{"compound": "Hf3MoN2", "space_group": "Amm2", "method": "LAK", "theoretical Eg [eV]": 0.00}